formula & case & functional & remark & result \\
\hline
glassy HfOF$_{2}$ & ligand transfer F* + Sn(acac)2 → acac* + SnF(acac), which hands acac to a top Hf atom (originally bonded to 6 F), A = 1.39 nm² per surface cell & transition-state theory on rev-vdW-DF2//r2SCAN+rVV10 & r2SCAN+rVV10 missed its lab check on barriers; a lower path may exist; one site of one small amorphous model; the products lie above the transition state & log10 of the rate constant (s⁻¹) from the adsorbed state at 150 °C 10.5; log10 of the rate constant (s⁻¹) from the adsorbed state at 250 °C 10.9; log10 of the rate constant (s⁻¹) from the adsorbed state at 350 °C 11.2 \\
β-Si$_{3}$N$_{4}$(0001) with 6.0 Si-H per nm² alongside 6.0 NH per nm² & one impact of a neutral 25 eV Ar atom, polar angle 0°, aim 0.1 Å from highest Si, trajectory clearing H at 1.0 Å above the top by 0.90 Å and Si at 0.1 Å below the top by 0.10 Å, T$_{slab}$ = 0 K, at F$_{max}$ on the projectile & PBEsol on r2SCAN geometries & not checked against measurements; one trajectory, not a mean & potential energy relative to the slab at rest and the projectile at infinity 13.95 eV \\
diamond (C) & B–vacancy defect pair ($\mathrm{B_{C}}$–$\mathrm{V_{C}}$), net magnetization 1 μB (q = -2), 0 μB (q = -3) & r²SCAN & the pair isn't bound at some charges; an unsure charge correction; one charge would lose its carrier to a band; such values missed their lab check & relaxation energy in charge state -2, from the equilibrium geometry of charge state -3 0.18 eV; Huang–Rhys factor for lattice relaxation after the charge-state change -3 → -2, evaluated in charge state -2 2.9; ħω_eff, charge state q = -2, along the -2/-3 configuration coordinate 62 meV; relaxation energy in charge state -3, from the equilibrium geometry of charge state -2 0.17 eV; Huang–Rhys factor for lattice relaxation after the charge-state change -2 → -3, evaluated in charge state -3 2.9; ħω_eff, charge state q = -3, along the -2/-3 configuration coordinate 59 meV \\
Ga$_{2}$O$_{3}$ in the amorphous phase & Ga atom (neighbours O at 1.85, 1.87, 1.89, 1.97 and 2.12 Å; nearest metal Ga at 3.00 Å; 4.21 Å from the defect) at an O vacancy with one H 2.1 Å away (charge 0; as H on metal; the missing O was bonded to 2 Ga; the metals nearest to the vacant site are Ga at 1.2 Å, Ga at 2.2 Å, Ga at 3.2 Å, Ga at 3.5 Å and Ga at 3.5 Å) & HSE06 on r2SCAN geometries & not checked against measurements; a learned potential made the glass; this method's Ga and In couplings were 30 to 70% too small in two measured radicals; the isotropic part lacks core polarization; this form is never the stable one in HSE06 & ⁶⁹Ga isotropic HFC constant 21.4 MHz; gallium-69 principal hyperfine value of least magnitude 20.1 MHz; gallium-69 principal hyperfine parameter A of intermediate magnitude 20.6 MHz; largest-magnitude principal value of the ⁶⁹Ga hyperfine tensor 23.4 MHz \\
wurtzite AlN & Sc–vacancy defect pair ($\mathrm{Sc_{Al}}$–$\mathrm{V_{Al}}$), charge 0, spin 3/2, about Cs symmetry, nucleus: Al with 4 N at 1.87 to 1.89 Å, 1.87 Å from the atom with the most spin, mean of 2 alike, the lower in isotropic coupling's size of 2 such & PBEsol on HSE06 geometries & - & quadrupole coupling constant C$_{Q}$(²⁷Al) -2.80 MHz; integrated spin magnetization in the atom's Voronoi volume 0.002 electrons \\
B diffusion along the Rh(111)/N-terminated TiN(111) coincidence interface & 16:13 coincidence cell, rotation angle 13.9°, TiN strained by -0.4% and -0.4% & GGA-PBEsol & the same calculation in r2SCAN missed its lab check; an idealized interface & E$_{m}$ of interstitial B along [-101] 1.48 eV; E$_{m}$ of interstitial B along [1-21] 1.48 eV \\
monoclinic HfO$_{2}$ & Zr–N defect pair ($\mathrm{Zr_{Hf}}$–$\mathrm{N_{i}}$), charge -1, on the O site with 3 Hf at 2.04 to 2.14 Å, atom: Zr with 7 O at 2.05 to 2.34 Å and 1 N at 2.22 Å, part of the defect & PBEsol ΔSCF on r2SCAN geometries & such values missed their lab check, which had only other elements & Zr 3d core-level binding energy shift relative to substitutional Zr on the Hf site in charge state 0 -0.56 eV \\
the reaction Nb(CH3)3Cl2* → Nb(CH3)3Cl* + Cl* on Si-terminated NbSi2(10-12) precovered with 7.8 Cl per nm² & 1.53 nm² cell & RPBE//rev-vdW-DF2 & the layer has a lower arrangement that the search missed; the surface itself rearranges; the layer rearranges into a higher form than its reference, and a lower one may exist & apparent activation barrier, referenced to the gas-phase reactant 6.01 eV \\